| Formula | Space group | Case | Theory | Remark | Result |
|---|---|---|---|---|---|
| Si vacancy near the interface of HfO2/SiO2 on Si0.75Ge0.25(001) strained to Si | - | 7.3 Å into the Si0.75Ge0.25 from interface 1, the upper (001) face of Si0.75Ge0.25 against SiO2, at a site bonded to 2 Ge + 2 Si, Fermi level at the VBM of Si0.75Ge0.25, against Si | hybrid DFT (HSE06) | one site in one model; a nearby site is lower; a lower state of another sort isn't counted; not converged with the cell's size; not checked against measurements | defect formation energy in charge state +1 3.50 eV |
| reaction SiCl(NCO)(g) + e⁻ → SiCl⁺(g) + NCO⁻(g) + e⁻ | - | - | ωB97M-V//ωB97X-D3(BJ) | not checked against measurements | thermodynamic threshold energy at 0 K 8.41 eV |
| MoP (11-24) twin boundary (WC type) | - | - | DFT (r2SCAN) | - | shortest Mo-Mo contact 2.99 Å; shortest molybdenum-phosphorus distance 2.35 Å; shortest P-P contact 2.66 Å |
| zinc-blende BP | F-43m | Ge on B's site, charge +1 | DFT (r2SCAN) | - | onsite force constant Φii of the germanium atom along any direction 23.3 eV/Å² |